{"formula": "C₂₄H₁₆CoN₁₀Se₂", "sg": "#2", "xc": "r2SCAN+rVV10", "magnetic moment per atom [μ_B/atom]": 0.06}
{"formula": "CsTl(SH)₂", "sg": "#87", "xc": "r2SCAN+rVV10", "average Bader volume per Cs atom [Å^3]": 33.9, "average Bader volume per Tl atom [Å^3]": 32.5, "average Bader volume per H atom [Å^3]": 6.6, "average Bader volume per S atom [Å^3]": 30.3}